Pb2RuTaO6 (P4/mmm), +2% biaxial strain in the (110) plane
functional: AM05
net spin moment: 0.08 μB per atom